Simulation summary

According to DFT (PBEsol), CdMnAu2 in Fm-3m has a density of states within about 0.2 eV of the Fermi level of 0.450 states/eV per atom, a mean Fermi velocity of 8.055 10⁵ m/s, a spin polarisation near the Fermi level of -35.48 %, a shear modulus (Hill average) of 20.48 GPa, a Young's modulus (Hill average) of 58.29 GPa and an elastic constant C11 of 128.8 GPa.